Computed values

Calculations on chalcopyrite copper indium telluride (temperature: 300) with Boltzmann equation in r²SCAN+rVV10 yield a r²SCAN+rVV10 κl,avg at T = 300 K of 8.13 W m⁻¹ K⁻¹, a smallest principal value of the lattice thermal conductivity tensor at 300 K from the Boltzmann transport equation with r²SCAN of 8.01 W m⁻¹ K⁻¹, a κL,max/κL,min at 300 K (r2SCAN, BTE) of 1.02, a mean relative phonon linewidth at 300 K (BTE, r2SCAN) of 1.42 % and a coherence fraction κC/(κP + κC) at 300 K from r2SCAN BTE calculations of 1.80 %. In the lab, CuInTe2 (I-42d) shows a thermal conductivity of 4.9 W/(m K) (chalcopyrite, 300 K).
With r²SCAN, we obtain for TbFeB [P4/nmm, No. 129] a width of the hyperbolic energy window of 0.00 eV, a CIELAB chroma of 6, a L* colour parameter of 73, an a* (+ red, − green) of 5, a CIELAB b* of 3 and a smallest principal value of ħω_p of 3.00 eV.
Calculations on Ti5C4N [R-3m] with r²SCAN yield a compression modulus of 269 GPa.
Calculations on Ba₈Pt₃P [R3̄m, No. 166] with r²SCAN+rVV10 yield a compression modulus of 16 GPa.